DFT results

Ta3Ir4Co in P4/mmm, #123 by PBEsol+SOC => density of states within about 0.2 eV of the Fermi energy 0.966 states/eV per atom, largest on-site spin moment 1.827 μB, largest orbital moment magnitude on any atom 0.062 μB
TaWN2 in Imm2, #44 by hybrid DFT (HSE06) => V/N 10.3 Å^3/atom
Nb8CuNi3 in C2/m, #12 by MACE-MPA-0 (machine-learned potential) => V/N 15.9 Å^3/atom
B2 UAs by DFT (r2SCAN) (remark: doubtful) => bulk modulus B0 104 GPa [observed: bulk modulus 121.6 GPa (8-coordinate, high-pressure phase)]